{"compound": "interstitial N at the coincidence interface of tetragonal MoSi2(110) with β-Si3N4(0001)", "system": "one solute atom per 0.53 nm², matched at 3:1 surface cells, rotated by 29.9°, Si3N4 strained by 3.1% and 2.8%", "method": "GGA-PBEsol", "remark": "the same calculation in r2SCAN missed its lab check; an idealized interface, with no sites tried inside the Si3N4; the fracture surfaces are metastable; includes a transfer of charge that parted faces wouldn't have", "Rice-Wang ΔW_sep per solute, solute retained on the cleaved Si3N4 surface (< 0 embrittling) [eV]": 0.96}
{"compound": "aluminum", "space_group": "Fm-3m", "system": "substitutional-interstitial Cu-H pair (Cu on the Al site), supercell of 108 sites, d_pair = 1.80 Å, no host neighbors in common, CN(H–Al) = 3", "method": "r2SCAN meta-GGA", "d_min(H-Al) [Å]": 1.88}
{"compound": "Ru(0001), with a quarter layer of O in hcp hollows (2×2)", "system": "N atom (bonded to 3 Ru of the surface) of adsorbed atomic N, coverage 0.99 per nm²", "method": "RPBE ΔSCF on r2SCAN+rVV10 geometries", "remark": "not checked against measurements", "ΔBE(N 1s) vs. N bonded to 3 H in gas-phase NH3, after adding the work function Φ of the adsorbate-free surface [eV]": -3.53}
{"compound": "InP", "space_group": "F-43m", "system": "ordered alloy with S on 1 of 8 P sites, neutral In8P7S cell of symmetry F-43m, in shear on (111) along [11-2], other stresses relaxed", "method": "r2SCAN meta-GGA", "length of the most stretched In–P bond at 38.5% shear strain [Å]": 2.616, "length of the most stretched In–P bond at 42% shear strain [Å]": 2.626, "length of the most stretched In–P bond at 43.9% shear strain [Å]": 2.634, "length of the most stretched In–P bond at 45.5% shear strain [Å]": 2.641, "length of the most stretched In–P bond at 47.2% shear strain [Å]": 2.649, "length of the most stretched In–P bond at 49% shear strain [Å]": 2.658}
{"compound": "interstitial H near the interface of amorphous Al2O3 on amorphous In3GaZn2O8", "system": "3.2 Å into the amorphous Al2O3 from interface 1, bonded to 1 O at charge +1, bonded to 2 Al + 1 Zn at charge -1", "method": "r2SCAN meta-GGA", "remark": "one site in one model; shallow levels aren't counted", "stable defect charge from VBM to CBM of amorphous In3GaZn2O8 [e]": 1}
{"compound": "one Ti atom filling a single Si vacancy 2.1 Å beneath the Sc-terminated (010) facet of ScSi", "system": "axes c < a < b, Ti relaxes off the site", "method": "rev-vdW-DF2", "remark": "this method missed its lab check on pure metals; a host atom moved far off its site", "E_f(Ti_Si) with respect to solid Ti and Si [eV]": 2.94}
{"compound": "short-circuited CoAl(110)/wurtzite AlN(0001)/CoAl(110) capacitor", "system": "ferroelectric: 8 cation layers, single domain, electrodes: CsCl-type CoAl strained to the ferroelectric, interfaces: abrupt", "method": "PBEsol on r2SCAN+rVV10 geometries", "remark": "the same calculation in HSE06 missed its lab check", "electron injection barrier at the electrode from which the polarization points away [eV]": 2.07, "EC − EF at the interface that the polarisation points towards [eV]": 2.55, "hole SBH at the interface on the tail side of the polarization vector [eV]": 2.16, "hole Schottky barrier height with polarization pointing toward the interface [eV]": 1.68}
{"compound": "a-InGaO (In:Ga = 3:1)", "system": "O atom (bonded to 3 In; 2.95 Å from the defect) at an O vacancy (charge +2; the missing O was bonded to 2 In and 1 Ga; nearest metals In at 2.1 Å, Ga at 2.4 Å, In at 2.8 Å, In at 3.1 Å and In at 3.5 Å)", "method": "HSE06 on r2SCAN geometries", "remark": "such values missed their lab check; a learned potential made the glass; includes a lasting rearrangement of the glass", "¹⁷O NMR quadrupolar coupling parameter C_Q [MHz]": 6.37}
{"compound": "beta-Si3N4", "space_group": "P63/m", "system": "C on Si's site next to interstitial H, net spin 1 μB at charge -2 and 0 μB at charge -3, in a metastable form at charge -2", "method": "DD-r2SCAN", "remark": "one charge is never the lowest (negative U); such values missed their lab check", "vertical defect-to-conduction-band transition energy, initial charge -3 [eV]": 4.73, "vertical photoluminescence energy for hole capture at charge -3 [eV]": 2.22}
{"compound": "polar orthorhombic (Pca21) Hf0.5Zr0.5O2 with Y on 6.25% of the cation sites and compensating vacancies on 1.56% of the O sites", "system": "(111) film at -1% biaxial strain, one quasi-random Hf15Zr15Y2O63 cell, lowest unconstrained path found for polarization reversal in 32 formula units", "method": "GGA-PBEsol", "remark": "not checked against measurements; its saddle is one of uniform reversal", "polarisation switching barrier [meV per formula unit]": 40.2}
{"compound": "amorphous In-Zn oxide (In:Zn = 1:3)", "system": "O atom (neighbours Zn at 2.00 Å (which has 5 O), In at 2.03 Å (5 O), In at 2.05 Å (4 O); 2.31 Å from the defect) at an O vacancy (charge +2; the missing O was bonded to 2 In and 2 Zn; nearest metals In at 2.1 Å, Zn at 2.6 Å, Zn at 2.6 Å, In at 2.7 Å and Zn at 3.2 Å), 1 eV broadening, energy scale calibrated to ZnO's measured peak", "method": "r2SCAN with half a core hole", "remark": "such values missed their lab check; a learned potential made the glass; includes a lasting rearrangement of the glass", "oxygen K-edge XAS onset (0.25 Mb cross-section threshold) [eV]": 530.68, "E_centroid (O K-edge XAS, 528–548 eV) [eV]": 538.50, "location of the 1st of 4 maxima in the O K-edge absorption cross-section [eV]": 532.8, "position of the 2nd of 4 oxygen K-edge absorption peaks [eV]": 535.1, "energy of the 3rd of 4 peaks in the O K-edge XAS spectrum [eV]": 538.8, "energy of the 4th of 4 peaks in the oxygen K-edge X-ray absorption spectrum [eV]": 546.8}
{"compound": "amorphous In-Ga-Zn oxide (In:Ga:Zn = 4:1:1)", "system": "O atom (bonded to 3 In; 1.95 Å from the defect) at interstitial H (charge +1; as a hydroxyl; nearest metals In at 2.7 Å, In at 2.7 Å, In at 2.8 Å, In at 3.0 Å and In at 3.1 Å)", "method": "r2SCAN meta-GGA", "remark": "such values missed their lab check; a learned potential made the glass; the structure isn't a minimum in HSE06; includes a lasting rearrangement of the glass", "¹⁷O NMR quadrupolar coupling parameter C_Q [MHz]": 4.30, "η (EFG)": 0.65}
{"compound": "the aqueous equilibrium [In(H2O)6]³⁺ + C7H5O2⁻ ⇌ [In(C7H5O2)(H2O)5]²⁺ + H2O", "system": "ligand, in any protonation state: benzoate", "method": "LC-ωPBE-D3(BJ)/SMD//B3LYP-D4 with no outer waters", "remark": "the same calculation in ωB97M-V/SMD missed its lab check; the method's mean absolute error on like measurements is 8.8 log units", "common logarithm of the equilibrium binding constant at 25 °C": 12.0}
{"compound": "wurtzite zinc oxide", "space_group": "P63mc", "system": "C_Zn, q = +2, C displaced from the lattice site after relaxation", "method": "PBEsol (partly with r2SCAN force constants) + T-matrix", "remark": "not checked against measurements; the defect's scattering is probably a little low; a weak resonance can come from the cell's size; rough, as an atom is too loosely held to be harmonic", "phonon-scattering resonance frequency f_res [THz]": 1.3}
{"compound": "gas-phase reaction Rh(acac)3 → Rh(acac)2(CH3) + CH3C(O)CHCO", "system": "acac: acetylacetonate", "method": "ωB97M(2)//PBE0-D3(BJ)", "remark": "the same calculation in ωB97M-V missed its lab check on main-group barriers; a bond opens before this saddle, over an unknown barrier", "activation enthalpy at 298 K (one step) [kJ/mol]": 238.1}
{"compound": "C2H2 on the mixed aluminum/scandium-terminated Al3Sc (111) surface", "method": "RPBE//rev-vdW-DF2", "remark": "the same calculation in rev-vdW-DF2 missed its lab check on binding energies", "free energy of adsorption with harmonic vibrational contributions at 200 °C and 10 Pa [eV]": -0.48, "free energy of adsorption with harmonic vibrational contributions at 300 °C and 10 Pa [eV]": -0.22, "free energy of adsorption with harmonic vibrational contributions at 400 °C and 10 Pa [eV]": 0.03}